PBEsol on HSE06 geometries predicts that In on Hf's site next to Ti on Hf's site in monoclinic HfO2 in P21/c (charge 0, spin 1/2, about C1 symmetry, nucleus: Hf with 7 O at 2.03 to 2.24 Å, 3.94 Å from the atom with the most spin) (remark: hardly checked against measurements for such a metal; a lower, rearranged state exists; the isotropic part lacks core polarization) has a ¹⁷⁷Hf Fermi contact hyperfine interaction of -2.84 MHz and an axial part (A∥ − A_iso)/2 of the ¹⁷⁷Hf hyperfine tensor of -0.07 MHz.